Calculated properties

At the r2SCAN+rVV10 level, OH/H-terminated Ge(100)-(2×1), one OH and one H per dimer with the OH all on one side of the row, with 3.1 OH per nm² replaced by Cl (1.28 nm² cell) (remark: this method missed its lab check on level shifts) shows a shift of the vacuum level from the unmodified surface (against the potential deep in the slab) of 0.88 eV.

At the r2SCAN level, interfacial Si in the Mo(110)/N-TaN(0001) coincidence interface (N-terminated TaN, WC structure type) (substituting for Mo 3.1 Å from the interface plane, one solute atom per 1.05 nm², matched at 15:14 surface cells, rotated by 0.4°, TaN strained by 1.4% and -0.7%) (remark: not checked against measurements; an idealized interface, with no sites tried inside the TaN) shows a segregation energy from a substitutional site in bulk Mo (negative if bound) of -0.29 eV.

At the CCSD(T)//ωB97X-D3(BJ) level, the gas-phase dissociative electron attachment e⁻ + PMe2(OtBu) → PMe2⁻ + OtBu (remark: not checked against measurements) shows a thermochemical threshold energy at 0 K of 3.11 eV.

At the PBEsol on HSE06 geometries level, S_Si-Sn_Si in c-silicon (charge +1, spin 1/2, about C3v symmetry, nucleus: Sn with 3 Si at 2.53 Å and 1 S at 2.65 Å, part of the defect, 4.03 Å from the atom with the most spin) (remark: probably depends on the cell's size; the isotropic part lacks core polarization) shows an isotropic ¹¹⁹Sn hyperfine coupling a of -11.9 MHz and an axial ¹¹⁹Sn hyperfine coupling b (A∥ = a + 2b) of -51.4 MHz.

According to rev-vdW-DF2, a 5-layer stack of InSe in AbbA BccB AbbA BccB CaaC stacking (sites lettered from the bottom, anions in capitals) (remark: not checked against measurements; sensitive to the choice of valence shells) has a spacing between the facing atomic planes of layers 1 and 2 (from the bottom) of 3.009 Å, a spacing between the facing atomic planes of layers 2 and 3 (from the bottom) of 3.005 Å, a spacing between the facing atomic planes of layers 3 and 4 (from the bottom) of 3.006 Å and a spacing between the facing atomic planes of layers 4 and 5 (from the bottom) of 3.010 Å.

At the r2SCAN on HSE06 geometries level, Hf_Zr-Y_Zr in monoclinic zirconia (charge +1, spin 1, about C1 symmetry, nucleus: O with 2 Zr at 2.12 to 2.14 Å, 1 O at 2.26 Å and 1 Y at 2.26 Å, 2.65 Å from the atom with the most spin) shows a quadrupole coupling eQVzz/h of ¹⁷O of -8.24 MHz and a net spin on the atom (in its Voronoi cell) of 0.461 electrons.

At the r2SCAN level, O_As-Si_Al in zincblende aluminum arsenide (charge 0, C3v symmetry, local vibrational mode: the highest of 8, 2-fold degenerate) shows an isotope shift of the harmonic wavenumber (¹⁸O in place of ¹⁶O at the defect's O) of -21.0 cm-1.

According to r2SCAN+rVV10, a short-circuited Ir(111)/Hf0.5Zr0.5O2(111)/Ir(111) capacitor with the film in the ferroelectric Pca2_1 phase (6 cation planes thick, ordered alloy, fcc Ir strained to fit the film, abrupt single-domain model, polarization counted from cubic fluorite, with 1/2 O removed and 1/2 F added for each outermost cation at its top interface, polarized toward the top interface) (remark: not checked against measurements) has an out-of-plane electric field in the film (negative if it opposes the polarization) of -0.1 MV/cm.

At the r2SCAN level, an O atom (bonded to 2 In and 2 Zn; 3.95 Å from the defect) at an O vacancy (charge +2; the missing O was bonded to 5 Zn; nearest metals Zn at 2.0 Å, Zn at 2.1 Å, Zn at 2.1 Å, Zn at 2.5 Å and Zn at 2.5 Å) in amorphous In-Zn oxide (In:Zn = 1:2) (remark: such values missed their lab check; a learned potential made the glass; includes a lasting rearrangement of the glass) shows a quadrupole coupling C_Q of ¹⁷O of 1.03 MHz and a field-gradient asymmetry η of 0.64.

According to harmonic transition-state theory on RPBE//rev-vdW-DF2, the reaction WF6* + SiH3* → WF5* + SiH3F* on W(110) (remark: DFT didn't follow the whole path) has a log10 of the backward rate constant in s⁻¹ (300 °C, per site at unit coverages) of -3.7.

According to rev-vdW-DF2, CH3OH(ads) → CH3O(ads) + H(ads) on Rh(111) at an O precoverage of 11.9 nm⁻² (1.01 nm² cell) (remark: this method missed its lab check on clean surfaces' barriers) has an activation barrier from the adsorbed reactant of 1.44 eV, a reverse activation barrier from the separately adsorbed products of 0.29 eV, an energy of the transition state relative to the gas-phase reactant of 0.65 eV and an energy of the transition state less that on the clean surface, both relative to the gas of 0.50 eV.

According to HSE06, Lu_Hf-Lu_Hf in m-hafnium oxide (charge -1, spin 1/2, about C1 symmetry, nucleus: O with 2 Hf at 2.00 to 2.12 Å and 1 Lu at 2.15 Å, 2.85 Å from the atom with the most spin) (remark: this charge is never the stable one) has a net p spin on the atom (in its PAW sphere) of 0.032 electrons.

According to rev-vdW-DF2 on r2SCAN+rVV10 geometries, one Ar atom in InGaZnO4 (amorphous) (at one cell's bottleneck, centred 0.75 Å from the nearest atom of the undisturbed glass, closest contact Ar to In 2.70 Å) (remark: not checked against measurements; a learned potential made the glass; bonds of the glass change; the gas only turns or shifts at the saddle; a lower path may be missing) has a barrier to permeation (highest point of the easiest path through the glass, relative to the free gas) of 4.48 eV and a barrier to diffusion (highest point of the easiest path through the glass, relative to the lowest site) of 2.58 eV.

At the HSE06 level, C on O's site with added H near the interface of amorphous SiO2 on amorphous InGaZnO4 (2.5 Å into the amorphous InGaZnO4 from interface 2) (remark: one site in one model; this method missed its lab check) shows an isotropic C-13 hyperfine coupling of the atom with the most spin (charge state +2) of 61.7 MHz.

At the r2SCAN level, an In atom (with a share of the trapped electrons; neighbours O at 2.13, 2.14, 2.22 and 2.25 Å; H at 2.33 Å; nearest metal Ga at 2.62 Å; 1.63 Å from the defect) at an O vacancy holding one H (charge -1; as H on metal; the missing O was bonded to 2 In and 1 Ga; nearest metals In at 1.6 Å, Ga at 1.8 Å, In at 2.5 Å, Ga at 3.1 Å and Ga at 3.3 Å) in amorphous In-Ga oxide (In:Ga = 1:2) (remark: such values missed their lab check, which had only other elements; a learned potential made the glass; metals trap two of the electrons, and in HSE06 such forms are almost never as stable as charge +1) shows a quadrupole coupling C_Q of ¹¹⁵In of -215 MHz and a field-gradient asymmetry η of 0.38.

According to r2SCAN, interstitial hydrogen in amorphous indium germanium oxide (In:Ge = 5:1) (charge -1, with H bonded to Ge at 1.49 Å, and 2.32 Å from the nearest O) (remark: a learned potential made the glass; this method's wavenumbers just missed their lab check) has a highest harmonic wavenumber of H of 2275 cm-1 and a Bader charge of H of -0.22 e.